Q: What does DD-PBE0 on HSE06 geometries give for a Pt_Zr center in monoclinic zirconium dioxide (charge -1, spin 1/2, about C1 symmetry) (remark: this charge is never the stable one)?
A: The integrated spin density summed over all O sites is 0.31 electrons, the integrated spin density summed over all Pt sites is 0.65 electrons and the integrated spin density summed over all Zr sites is 0.04 electrons.

Q: What does PBEsol on HSE06 geometries give for S on O's site next to Zr on Si's site in alpha-quartz SiO2 [P3221] (charge +1, spin 1/2, about C1 symmetry)?
A: The integrated spin density summed over all O sites is 0.19 electrons, the integrated spin density summed over all S sites is 0.81 electrons, the integrated spin density summed over all Si sites is 0.01 electrons and the integrated spin density summed over all Zr sites is -0.01 electrons.

Task: estimate the DD-PBE0 on HSE06 geometries result for a Pd_Ti center in antiferrodistortive STO (charge -2, spin 1, about Ci symmetry) (remark: some of the distortion may be the host's own).
Answer: integrated spin density summed over all O sites 0.50 electrons, integrated spin density summed over all Pd sites 1.34 electrons, integrated spin density summed over all Sr sites -0.01 electrons and integrated spin density summed over all Ti sites 0.17 electrons

Task: estimate the DD-PBE0 on HSE06 geometries result for Tc on Zn's site in wurtzite ZnO (charge +3, spin 1, about C3v symmetry).
Answer: integrated spin density summed over all O sites 0.42 electrons, integrated spin density summed over all Tc sites 1.52 electrons and integrated spin density summed over all Zn sites 0.06 electrons